First-principles data

| formula | symmetry | method | density [g/cm³] | energy above competing phases [meV/atom] | expt. |
|---|---|---|---|---|---|
| SrLaAlO4 | I4mm | r²SCAN+U | 5.94 | -10 | SrLaAlO4 (tetragonal, I4/mmm): density = 5.93 g/cm³ |